Calculated properties

Compound; Symmetry; Functional; Remark; Formation energy per atom [eV/atom]
Heusler SnFeRu2; -; revPBE; doubtful: it includes the strain energy of another functional's geometry; 0.05
monoclinic SbAlN2; Cm, #8; PET-OMAD-S (machine-learned potential); -; -0.46